Simulation summary

We ran r2SCAN+rVV10 on Ba3S6TlU (R-3c) (at 600 K) and found that its a-axis lattice thermal conductivity is 0.60 W m⁻¹ K⁻¹, its lattice thermal conductivity along the b axis is 0.60 W m⁻¹ K⁻¹ and its lattice thermal conductivity κ_l in the c direction is 0.65 W m⁻¹ K⁻¹.
When SiTe4Zr (Cmc21) (at 600 K) is calculated with r2SCAN+rVV10, the a-axis lattice thermal conductivity is 4.2 W m⁻¹ K⁻¹, the lattice thermal conductivity along the b axis is 0.60 W m⁻¹ K⁻¹ and the lattice thermal conductivity κ_l in the c direction is 1.5 W m⁻¹ K⁻¹.
When CaZnP (C2/m) (at 600 K) is calculated with DFT (r2SCAN), the a-axis lattice thermal conductivity is 3.1 W m⁻¹ K⁻¹, the lattice thermal conductivity along the b axis is 2.5 W m⁻¹ K⁻¹ and the lattice thermal conductivity κ_l in the c direction is 2.1 W m⁻¹ K⁻¹.
When GaLa3O6 (Cmc21) (at 600 K) is calculated with DFT (r2SCAN), the κ_L is 1.8 W m⁻¹ K⁻¹, the lattice thermal conductivity without isotope scattering is 1.8 W m⁻¹ K⁻¹, the lattice thermal conductivity κ_L for 100 nm grains is 1.5 W m⁻¹ K⁻¹, the lattice contribution to the thermal diffusivity is 0.74 mm²/s, the C_V/V is 2.49 MJ/(m³ K) and the specific-heat-weighted anharmonic phonon linewidth in percent of frequency is 5.7.
We ran r2SCAN+rVV10 on Se5Te (C2) (at 300 K) and found that its κ_L is 1.6 W m⁻¹ K⁻¹, its lattice thermal conductivity without isotope scattering is 1.6 W m⁻¹ K⁻¹, its lattice thermal conductivity κ_L for 100 nm grains is 1.2 W m⁻¹ K⁻¹, its lattice contribution to the thermal diffusivity is 1.1 mm²/s, its C_V/V is 1.43 MJ/(m³ K) and its specific-heat-weighted anharmonic phonon linewidth in percent of frequency is 2.6.
We ran r2SCAN+U on AsMnO6Zn (P-31c) (at 300 K) (remark: metallic, and in good metals electrons carry most of the heat; the lattice part leaves out scattering by electrons, so may be too high) and found that its κ_L is 5.5 W m⁻¹ K⁻¹, its lattice thermal conductivity without isotope scattering is 5.5 W m⁻¹ K⁻¹, its lattice thermal conductivity κ_L for 100 nm grains is 4.2 W m⁻¹ K⁻¹, its lattice contribution to the thermal diffusivity is 1.8 mm²/s, its C_V/V is 3.07 MJ/(m³ K) and its specific-heat-weighted anharmonic phonon linewidth in percent of frequency is 2.2.
We ran DFT (r2SCAN) on FeGaNd3S7 (P63) (at 300 K) and found that its κ_L is 0.85 W m⁻¹ K⁻¹, its lattice thermal conductivity without isotope scattering is 0.86 W m⁻¹ K⁻¹, its lattice thermal conductivity κ_L for 100 nm grains is 0.72 W m⁻¹ K⁻¹, its lattice contribution to the thermal diffusivity is 0.49 mm²/s, its C_V/V is 1.73 MJ/(m³ K) and its specific-heat-weighted anharmonic phonon linewidth in percent of frequency is 6.0.
When InSiP3 (Pnma) (at 600 K) is calculated with DFT (r2SCAN), the a-axis lattice thermal conductivity is 1.9 W m⁻¹ K⁻¹, the lattice thermal conductivity along the b axis is 2.4 W m⁻¹ K⁻¹ and the lattice thermal conductivity κ_l in the c direction is 1.2 W m⁻¹ K⁻¹.
When Y2FeCrO6 (P21/c) (at 300 K) is calculated with r2SCAN+U, the κ_L is 6.6 W m⁻¹ K⁻¹, the lattice thermal conductivity without isotope scattering is 6.6 W m⁻¹ K⁻¹, the lattice thermal conductivity κ_L for 100 nm grains is 4.3 W m⁻¹ K⁻¹, the lattice contribution to the thermal diffusivity is 2.3 mm²/s, the C_V/V is 2.89 MJ/(m³ K) and the specific-heat-weighted anharmonic phonon linewidth in percent of frequency is 1.9.
We ran DFT (r2SCAN) on barium tetragermanate (P321) (at 300 K) and found that its κ_L is 3.4 W m⁻¹ K⁻¹, its lattice thermal conductivity without isotope scattering is 3.4 W m⁻¹ K⁻¹, its lattice thermal conductivity κ_L for 100 nm grains is 2.6 W m⁻¹ K⁻¹, its lattice contribution to the thermal diffusivity is 1.5 mm²/s, its C_V/V is 2.23 MJ/(m³ K) and its specific-heat-weighted anharmonic phonon linewidth in percent of frequency is 1.4.
When Li2CuO2 (Immm) (at 300 K) is calculated with DFT (r2SCAN), the a-axis lattice thermal conductivity is 41 W m⁻¹ K⁻¹, the lattice thermal conductivity along the b axis is 16 W m⁻¹ K⁻¹ and the lattice thermal conductivity κ_l in the c direction is 21 W m⁻¹ K⁻¹.
We ran r2SCAN+rVV10 on Ba4Ga2S5Te2 (P4/mbm) (at 300 K) and found that its κ_L is 1.9 W m⁻¹ K⁻¹, its lattice thermal conductivity without isotope scattering is 1.9 W m⁻¹ K⁻¹, its lattice thermal conductivity κ_L for 100 nm grains is 1.3 W m⁻¹ K⁻¹, its lattice contribution to the thermal diffusivity is 1.4 mm²/s, its C_V/V is 1.39 MJ/(m³ K) and its specific-heat-weighted anharmonic phonon linewidth in percent of frequency is 1.9.
When Sr3TaAs3O (Pnma) (at 600 K) is calculated with r2SCAN+rVV10, the a-axis lattice thermal conductivity is 2.1 W m⁻¹ K⁻¹, the lattice thermal conductivity along the b axis is 2.0 W m⁻¹ K⁻¹ and the lattice thermal conductivity κ_l in the c direction is 1.2 W m⁻¹ K⁻¹.
When Ca3Hf2ZrN6 (C2/m) (at 600 K) is calculated with DFT (r2SCAN), the a-axis lattice thermal conductivity is 5.3 W m⁻¹ K⁻¹, the lattice thermal conductivity along the b axis is 5.0 W m⁻¹ K⁻¹ and the lattice thermal conductivity κ_l in the c direction is 3.6 W m⁻¹ K⁻¹.
We ran r2SCAN+U on MgNiMn3O8 (R-3m) (at 300 K) and found that its a-axis lattice thermal conductivity is 23 W m⁻¹ K⁻¹, its lattice thermal conductivity along the b axis is 23 W m⁻¹ K⁻¹ and its lattice thermal conductivity κ_l in the c direction is 10 W m⁻¹ K⁻¹.
We ran DFT (r2SCAN) on Sr3SbBO3 (P63/mmc) (at 600 K) and found that its κ_L is 1.5 W m⁻¹ K⁻¹, its lattice thermal conductivity without isotope scattering is 1.5 W m⁻¹ K⁻¹, its lattice thermal conductivity κ_L for 100 nm grains is 1.3 W m⁻¹ K⁻¹, its lattice contribution to the thermal diffusivity is 0.83 mm²/s, its C_V/V is 1.79 MJ/(m³ K) and its specific-heat-weighted anharmonic phonon linewidth in percent of frequency is 5.0.